First-principles data

* Ba2NiF6 (space group Cmce): HSE06 calculated least direct gap 4.81 eV